DFT results

[GGA-PBEsol] Ge3N4 [P31c, no. 159], uniaxial strain ∥ [1-100]: -2.25%, transverse dimensions constant: theoretical lowest direct bandgap = 2.542 eV
[SevenNet-0 (machine-learned potential)] TiPbO2Se [Pmm2, no. 25] (remark: without LO-TO splitting): highest-frequency Γ mode without LO–TO splitting = 813 1/cm
[GGA-PBEsol] Ba2InTaO6 (barium indium tantalum oxide) [P4/mmm, no. 123], -0.5% (110) biaxial strain: cell parameter a = 4.109 Å, lattice parameter c = 8.375 Å, theoretical density = 7.826 g/cc, mean nearest-neighbour (NN) spacing = 2.170 Å, minimum distance from Ba to its nearest neighbors = 2.817 Å, maximum first-shell Ba–neighbour separation r_max = 3.054 Å
[GGA-PBEsol] MnNi [Amm2], +2% uniaxial strain along [010] (remark: doubtful): uniaxial stress σ (positive in tension) = 3.311 GPa
[TASK] ordered MoSe0.5Te1.5 [P-3m1, no. 164], 20% unlike-species pairs, P-3m1 ordering: theoretical bandgap energy = 0.38 eV
[PBE+D3(BJ)] Au4Ga4SSe7 [P3m1]: volume per atom = 25.5 A^3/atom
[AM05] Na3BN2 [P21/c]: harmonic average of the effective mass of holes over crystal directions = 3.251 mₑ
[HSE06@PBE] SnGeSi2O8 [Immm, no. 71], under 3 GPa: theoretical lowest direct bandgap = 4.570 eV